{"compound": "Ge dangling bond (backed by two Si and one Ge) with added OH near the interface of SiO2 on relaxed Si0.75Ge0.25(001)", "system": "distance from interface 1 into the Si0.75Ge0.25: 0.9 Å", "method": "HISS", "remark": "one site in one model; the site was built around H, so may be tight; a lower structure may be missing; the passivant also bonds to other atoms; its rebonding leaves an atom further out short of a bond; not checked against measurements", "E_B vs. free OH radical, positive if bound, constant charge +1 [eV]": 3.86}
{"compound": "regular Si-Si bond with added OH near the interface of SiO2 on Si(001) (model 2)", "system": "Si side of interface 1, d = 1.9 Å", "method": "r²SCAN", "remark": "one site in one model; a lower structure may be missing; not checked against measurements", "E_B vs. free OH radical, positive if bound, constant charge +1 [eV]": 5.79, "binding energy (bound if positive) w.r.t. the free OH radical, p-type limit with E_F at the VBM of Si [eV]": 4.23, "energy released on binding a free OH radical, Fermi level at the middle of the Si band gap [eV]": 3.85, "E_bind (gas-phase OH radical reference, >0 = bound), E_F = E_CBM of Si [eV]": 3.47}
{"compound": "O vacancy with added OH near the interface of nitrided SiO2 on the polar faces of 4H-SiC", "system": "Si-face (0001) 4H-SiC/nitrided a-SiO2 interface 1, 0.9 Å on the SiO2 side", "method": "HSE06", "remark": "one site in one model; a lower structure may be missing; not checked against measurements", "E_B vs. free OH radical, positive if bound, constant charge +1 [eV]": 6.32, "E_B vs. free OH radical, positive if bound, constant charge 0 [eV]": 3.12, "binding energy (positive if bound) relative to a free OH radical (Fermi level at the VBM of 4H-SiC) [eV]": 5.86, "binding energy (positive if bound) relative to a free OH radical (Fermi level at mid-gap of 4H-SiC) [eV]": 4.79, "binding energy (positive if bound) relative to a free OH radical (Fermi level at the CBM of 4H-SiC) [eV]": 3.39}
{"compound": "an As dangling bond (backed by three Ga) with added OH near the interface of HfO2 on GaAs(110)", "system": "1.1 Å into the GaAs from interface 2, the lower (110) face of GaAs against HfO2", "method": "HISS", "remark": "one site in one model; the site was built around H, so may be tight; a lower structure may be missing; the passivant also bonds to other atoms; its depth differs with its charge; not checked against measurements", "E_B vs. free OH radical, positive if bound, constant charge 0 [eV]": 3.05}
{"compound": "C dangling bond (backed by three Si) with added OH near the interface of Al2O3 on 4H-SiC(0001)", "system": "at a depth of 1.1 Å in 4H-SiC, measured from interface 2 between its C face (000-1) and Al2O3", "method": "HSE06", "remark": "one site in one model; the site was built around H, so may be tight; a lower structure may be missing; the passivant also bonds to other atoms; its depth differs with its charge; not checked against measurements", "E_B vs. free OH radical, positive if bound, constant charge 0 [eV]": 2.75, "binding energy (positive if bound) relative to a free OH radical (Fermi level at mid-gap of 4H-SiC) [eV]": 2.44, "binding energy (positive if bound) relative to a free OH radical (Fermi level at the CBM of 4H-SiC) [eV]": 0.88}
{"compound": "Si_2O≡Si• dangling bond with added OH, near the HfSiO4/Si(001) interface", "system": "0.7 Å below the upper HfSiO4/Si(001) interface (interface 1), in the Si", "method": "HSE06", "remark": "one site in one model; the site was built around H, so may be tight; a lower structure may be missing; not checked against measurements", "E_B vs. free OH radical, positive if bound, constant charge 0 [eV]": 4.91, "binding energy (bound if positive) w.r.t. the free OH radical, p-type limit with E_F at the VBM of Si [eV]": 4.55, "energy released on binding a free OH radical, Fermi level at the middle of the Si band gap [eV]": 4.91, "E_bind (gas-phase OH radical reference, >0 = bound), E_F = E_CBM of Si [eV]": 4.85}